Computed values

rev-vdW-DF2 gives a bilayer of GaSe-type Ga2SSe (Se-Ga-Ga-S from the bottom) on PtSe2 in AbC AccA stacking (atomic planes listed from the bottom, A/B/C for anions, layers strained to share one in-plane unit cell) (remark: not checked against measurements) a valence band edge referenced to the upper vacuum level of -5.694 eV and a conduction band minimum relative to the top vacuum level of -4.532 eV. RPBE//rev-vdW-DF2 predicts that the reaction Ru(tmm)(CO)2* → Ru(tmm)(CO)* + CO* on Al/Ru-terminated RuAl(110) (tmm: trimethylenemethane) (remark: this method puts whole depositions too far uphill) has a reaction energy relative to isolated adsorbed species, without coadsorbate interactions of -0.66 eV.